fcc Rh Σ9 (221)[1-10] symmetrical tilt grain boundary with Mg impurity, area per solute atom of 0.87 nm² by RPBE (remark: only its sign in r2SCAN was checked against measurements) => Rice-Wang change in work of separation per solute atom, solute at its most stable site on either fracture surface (negative if embrittling) -0.66 eV
Ag atom at the Mo/Ta coincidence interface with Mo(110) ∥ bcc Ta(110), one solute per 0.63 nm² of interface, lattice-matched at 9:8 surface cells with a 19.5° twist, mismatch strain of 1.1% and 1.1% taken up by Ta by DFT (r2SCAN) (remark: this method missed its lab check; an idealized interface, with no sites tried inside the Ta; an atom of the conductor has entered the other material) => Rice-Wang change in work of separation per solute atom, solute on the Mo fracture surface (negative if embrittling) -2.39 eV, segregation-induced change in ideal work of fracture per unit area, solute ending up on the Mo fracture surface -0.61 J m⁻²
Co at the Cu(111)/Mo(110) coincidence interface, one solute per 1.11 nm² of interface, lattice-matched at 10:8 surface cells with a 5.3° twist, mismatch strain of 0.3% and -1.7% taken up by Mo by RPBE (remark: the same calculation in r2SCAN missed its lab check; an idealized interface, with no sites tried inside the Mo; the conductor would break within itself first) => Rice-Wang change in work of separation per solute atom, solute on the Cu fracture surface (negative if embrittling) 0.37 eV
interstitial O at the coincidence interface of RuAl(110) with O-terminated α-quartz SiO2(0001), solute coverage 1 atom per 1.26 nm², 10:6 coincidence cell, 0° rotation, SiO2 strained 1.1% and -1% by RPBE (remark: the same calculation in r2SCAN missed its lab check; an idealized interface, with no sites tried inside the SiO2; the partner has distorted; the host has moments that may be an artifact; the interface was relaxed in a higher electronic state; the conductor would break within itself first; the fracture surfaces are metastable; the bare oxygen-rich face may have a lower form) => ΔW_sep per solute atom (Rice-Wang), solute on the RuAl fracture surface, negative for embrittlement -1.02 eV
Mn at the [0001] Σ13 (31-40) symmetric tilt grain boundary in hcp Ru, area per solute atom of 0.83 nm² by RPBE (remark: only its sign in r2SCAN was checked against measurements; the host has moments that may be an artifact) => Rice-Wang change in work of separation per solute atom, solute left in its as-cleaved position (negative if embrittling) -0.34 eV
manganese substituting for nickel at the Σ5 (310)[001] symmetric tilt grain boundary in fluorite NiSi2, area per solute atom of 0.92 nm² by DFT (PBEsol) (remark: not checked against measurements; the fracture surfaces are metastable; the cut leaves faces that lie above the crystal's plain ones) => Rice-Wang change in work of separation per solute atom, solute at its most stable site on either fracture surface (negative if embrittling) 0.24 eV
Sn segregant at the Ti-terminated Rh(111)/TiN(111) coincidence interface, solute coverage 1 atom per 1.00 nm², 16:13 coincidence cell, 13.9° rotation, TiN strained -0.4% and -0.4% by RPBE (remark: the same calculation in r2SCAN missed its lab check; an idealized interface, with no sites tried inside the TiN; the conductor would break within itself first) => Rice-Wang change in work of separation per solute atom, solute on the Rh fracture surface (negative if embrittling) -1.08 eV
atom of ruthenium in place of titanium at the coherent boundary between the (001) face of C54 TiSi2 and the O-terminated (0001) face of α-quartz SiO2, area per solute 0.59 nm², commensurate at 1:1 surface cells, twist angle of 0.1°, in-plane strains of -2.9% and -3.4% in SiO2, lattice axes labelled a < b < c by DFT (r2SCAN) (remark: this method missed its lab check; an idealized interface, with no sites tried inside the SiO2; the host has moments that may be an artifact; the conductor would break within itself first; the fracture surfaces are metastable; the bare oxygen-rich face may have a lower form) => ΔW_sep per solute atom (Rice-Wang), solute on the TiSi2 fracture surface, negative for embrittlement -0.34 eV, change in work of separation per unit area, solute on the TiSi2 fracture surface -0.09 J m⁻²
Mn at the coincidence interface of Rh(111) with two sheets of graphene, a single solute atom per 0.81 nm², 13:16 in-plane cell ratio, misoriented by 13.9°, graphene strained -1.6%/-1.6% by r2SCAN+rVV10 (remark: the same calculation in r2SCAN missed its lab check; an idealized interface, with no sites tried inside the graphene; the host has moments that may be an artifact) => Rice-Wang strengthening potency per solute atom for solute remaining on graphene after fracture (negative for an embrittler) 4.21 eV, work-of-separation change per unit area (solute on the graphene free surface after fracture) 0.84 J m⁻²
Ti substituting for Ni at the (111) twin boundary in MnP-type NiSi, one solute atom per 1.14 nm² by DFT (PBEsol) (remark: not checked against measurements; may depend strongly on the coverage; the cut leaves faces that lie above the crystal's plain ones) => Rice-Wang change in work of separation per solute atom, solute left in its as-cleaved position (negative if embrittling) 0.40 eV
Mo_Ti at the coincidence-site interface between C54 TiSi2(001) and 3C-SiC(111) terminated by Si, area per solute 0.59 nm², commensurate at 3:7 surface cells, twist angle of 10.7°, in-plane strains of 1.6% and 1% in SiC, lattice axes labelled a < b < c by RPBE (remark: the same calculation in r2SCAN missed its lab check; an idealized interface, with no sites tried inside the SiC) => ΔW_sep per solute atom (Rice-Wang), solute on the TiSi2 fracture surface, negative for embrittlement 0.11 eV
Mn substituting for Co at the coincidence interface of Si-terminated CoSi2(111) with Ru(0001), one solute atom per 0.86 nm², matched at 7:13 surface cells, rotated by 5.2°, Ru strained by 2% and 2% by RPBE (remark: the same calculation in r2SCAN missed its lab check; an idealized interface, with no sites tried inside the Ru; the conductor would break within itself first) => Rice-Wang change in work of separation per solute atom, solute on the Ru fracture surface (negative if embrittling) 1.46 eV
interfacial Mg in the Mo(110)/N-TaN(0001) coincidence interface (N-terminated TaN, WC structure type), solute coverage 1 atom per 1.05 nm², 15:14 coincidence cell, 0.4° rotation, TaN strained 1.4% and -0.7% by DFT (PBEsol) (remark: the same calculation in r2SCAN missed its lab check; an idealized interface, with no sites tried inside the TaN; the fracture surfaces are metastable) => ΔW_sep per solute atom (Rice-Wang), solute on the TaN fracture surface, negative for embrittlement -2.15 eV
Cl at the Cu(111)/W(110) coincidence interface, one solute per 1.11 nm² of interface, lattice-matched at 10:8 surface cells with a 5.3° twist, mismatch strain of -0.3% and -2.3% taken up by W by DFT (r2SCAN) (remark: this method missed its lab check; an idealized interface, with no sites tried inside the W; the conductor would break within itself first) => Rice-Wang change in work of separation per solute atom, solute on the W fracture surface (negative if embrittling) -4.29 eV, segregation-induced change in ideal work of fracture per unit area, solute ending up on the W fracture surface -0.62 J m⁻²
P substituting for W at the coincidence interface of tetragonal WSi2(110) with Ta-terminated WC-type TaN(0001), solute coverage 1 atom per 0.71 nm², 4:9 coincidence cell, 0.2° rotation, TaN strained 3.1% and 2.3% by DFT (r2SCAN) (remark: this method missed its lab check; an idealized interface, with no sites tried inside the TaN; the host has moments that may be an artifact; the conductor would break within itself first) => ΔW_sep per solute atom (Rice-Wang), solute on the TaN fracture surface, negative for embrittlement -3.39 eV, change in work of separation per unit area, solute on the TaN fracture surface -0.77 J m⁻²
Cu_Ta at the (10-12) twin boundary of WC-type TaN, area per solute atom of 0.69 nm² by DFT (r2SCAN) (remark: not checked against measurements) => Rice-Wang change in work of separation per solute atom, solute at its most stable site on either fracture surface (negative if embrittling) -1.28 eV, solute-induced change in work of separation, with the solute at its most stable site on either fracture surface -0.30 J m⁻², fracture-surface segregation energy, lowest over the sites of both surfaces, relative to substitutional solute in bulk TaN (negative = attractive) -3.18 eV
Ru-site Mo at the commensurate RuAl(110)/TaN(0001) heterointerface, with TaN in the WC structure type and Ta-terminated, solute coverage 1 atom per 1.51 nm², 6:10 coincidence cell, 24.7° rotation, TaN strained 1.6% and -0.5% by DFT (r2SCAN) (remark: this method missed its lab check; an idealized interface, with no sites tried inside the TaN; its electronic state is unsure; the host has moments that may be an artifact; the conductor would break within itself first) => ΔW_sep per solute atom (Rice-Wang), solute on the TaN fracture surface, negative for embrittlement 0.34 eV, change in work of separation per unit area, solute on the TaN fracture surface 0.04 J m⁻²
interfacial V in the Ru(0001)/β-Si3N4(0001) coincidence-lattice supercell, solute coverage 1 atom per 1.58 nm², 25:3 coincidence cell, 30° rotation, Si3N4 strained 2.6% and 2.6% by DFT (r2SCAN) (remark: this method missed its lab check; an idealized interface, with no sites tried inside the Si3N4; the fracture surfaces are metastable) => Rice-Wang change in work of separation per solute atom, solute on the Ru fracture surface (negative if embrittling) 0.04 eV, segregation-induced change in ideal work of fracture per unit area, solute ending up on the Ru fracture surface 0.00 J m⁻²
P substituting for Si at the coincidence interface of C54 TiSi2(001) with Ti-terminated TiN(111), area per solute 1.38 nm², commensurate at 7:19 surface cells, twist angle of 4.2°, in-plane strains of -3.1% and -3.6% in TiN, lattice axes labelled a < b < c by DFT (PBEsol) (remark: the same calculation in r2SCAN missed its lab check; an idealized interface, with no sites tried inside the TiN; the host has moments that may be an artifact; the interface was relaxed in a higher electronic state; the conductor would break within itself first) => ΔW_sep per solute atom (Rice-Wang), solute on the TiSi2 fracture surface, negative for embrittlement 0.42 eV
Sb at the Mo(110)/Ru(0001) coincidence interface, one solute per 1.05 nm² of interface, lattice-matched at 15:16 surface cells with a 24.7° twist, mismatch strain of 3% and 0.9% taken up by Ru by RPBE (remark: the same calculation in r2SCAN missed its lab check; an idealized interface, with no sites tried inside the Ru) => Rice-Wang change in work of separation per solute atom, solute on the Mo fracture surface (negative if embrittling) -2.10 eV
Mn dopant at the coincident-lattice interphase boundary between Ir(111) and body-centred cubic Ta(110), one solute per 0.77 nm² of interface, lattice-matched at 6:5 surface cells with a 19.5° twist, mismatch strain of 0.8% and -1.3% taken up by Ta by DFT (PBEsol) (remark: the same calculation in r2SCAN missed its lab check; an idealized interface, with no sites tried inside the Ta; the conductor would break within itself first) => Rice-Wang change in work of separation per solute atom, solute on the Ir fracture surface (negative if embrittling) -0.24 eV
interfacial Zr at coincident Cu(111)/w-AlN(0001) (Al-terminated), solute coverage 1 atom per 0.72 nm², 13:9 coincidence cell, 13.9° rotation, AlN strained -2.2% and -2.2% by DFT (r2SCAN) (remark: this method missed its lab check; an idealized interface, with no sites tried inside the AlN; the conductor would break within itself first) => Rice-Wang change in work of separation per solute atom, solute on the Cu fracture surface (negative if embrittling) 0.11 eV, segregation-induced change in ideal work of fracture per unit area, solute ending up on the Cu fracture surface 0.02 J m⁻²
Si-site Co at the symmetric tilt grain boundary with (114) boundary plane and [1-10] tilt axis in C11b MoSi2, area per solute atom of 0.81 nm² by DFT (PBEsol) (remark: not checked against measurements; the fracture surfaces are metastable) => Rice-Wang change in work of separation per solute atom, solute left in its as-cleaved position (negative if embrittling) 2.04 eV
Ti occupying an Al site at the coincidence-site-lattice Σ9 (221)[1-10] symmetric tilt boundary in CsCl-type RuAl, area per solute atom of 0.80 nm² by RPBE (remark: not checked against measurements; the fracture surfaces are metastable) => Rice-Wang change in work of separation per solute atom, solute left in its as-cleaved position (negative if embrittling) 0.27 eV
titanium at the coincidence-site-lattice interface between copper (111) and tantalum-terminated rock-salt TaN(111), solute coverage 1 atom per 0.72 nm², 13:9 coincidence cell, 13.9° rotation, TaN strained -2.3% and -2.3% by DFT (r2SCAN) (remark: this method missed its lab check; an idealized interface, with no sites tried inside the TaN; the partner has distorted; the conductor would break within itself first) => Rice-Wang change in work of separation per solute atom, solute on the Cu fracture surface (negative if embrittling) 0.25 eV, segregation-induced change in ideal work of fracture per unit area, solute ending up on the Cu fracture surface 0.06 J m⁻²
Hf at the Ru(0001)/TiN(111) coincidence interface with Ti-terminated TiN, solute coverage 1 atom per 1.01 nm², 16:13 coincidence cell, 13.9° rotation, TiN strained 0.3% and 0.3% by DFT (r2SCAN) (remark: this method missed its lab check; an idealized interface, with no sites tried inside the TiN; the conductor would break within itself first) => Rice-Wang change in work of separation per solute atom, solute on the Ru fracture surface (negative if embrittling) -0.99 eV, segregation-induced change in ideal work of fracture per unit area, solute ending up on the Ru fracture surface -0.16 J m⁻²
Be at the coincidence boundary between Mo (001) and TiN (001), solute coverage 1 atom per 0.79 nm², 8:9 coincidence cell, 45° rotation, TiN strained -0.7% and -0.7% by RPBE (remark: the same calculation in r2SCAN missed its lab check; an idealized interface, with no sites tried inside the TiN) => Rice-Wang change in work of separation per solute atom, solute on the Mo fracture surface (negative if embrittling) 0.59 eV
substitutional Sb at a Si site of the coincidence interface joining Si-terminated CoSi2(111) to N-terminated wurtzite AlN(000-1), solute coverage 1 atom per 1.10 nm², 9:13 coincidence cell, 13.9° rotation, AlN strained 0.7% and 0.7% by RPBE (remark: the same calculation in r2SCAN missed its lab check; an idealized interface, with no sites tried inside the AlN; the conductor would break within itself first) => ΔW_sep per solute atom (Rice-Wang), solute on the CoSi2 fracture surface, negative for embrittlement -1.17 eV
Sb-doped Σ7 (321)[-111] symmetric tilt grain boundary in bcc Mo, area per solute atom of 0.93 nm² by DFT (r2SCAN) (remark: only its sign was checked against measurements) => Rice-Wang change in work of separation per solute atom, solute at its most stable site on either fracture surface (negative if embrittling) -2.43 eV, solute-induced change in work of separation, with the solute at its most stable site on either fracture surface -0.42 J m⁻²
Cu at the coincidence interface of Ir(111) with two sheets of graphene, a single solute atom per 0.83 nm², 13:16 in-plane cell ratio, misoriented by 13.9°, graphene strained -0.5%/-0.5% by RPBE+D4 (remark: the same calculation in r2SCAN missed its lab check; an idealized interface, with no sites tried inside the graphene) => Rice-Wang strengthening potency per solute atom for solute remaining on graphene after fracture (negative for an embrittler) 3.48 eV
Al in fcc Au at the Σ = 11 symmetric tilt boundary, GB plane (113), rotation axis [1-10], area per solute atom of 0.71 nm² by DFT (PBEsol) (remark: only its sign in r2SCAN was checked against measurements; a lower, rearranged form isn't counted) => Rice-Wang change in work of separation per solute atom, solute at its most stable site on either fracture surface (negative if embrittling) -0.10 eV
Cu substituting for Mo at the coincidence interface of tetragonal MoSi2(110) with N-terminated wurtzite AlN(000-1), one solute atom per 0.71 nm², matched at 4:9 surface cells, rotated by 0.1°, AlN strained by -2.8% and -3.1% by DFT (PBEsol) (remark: the same calculation in r2SCAN missed its lab check; an idealized interface, with no sites tried inside the AlN; may depend strongly on the coverage; the conductor would break within itself first; the fracture surfaces are metastable) => ΔW_sep per solute atom (Rice-Wang), solute on the MoSi2 fracture surface, negative for embrittlement -1.98 eV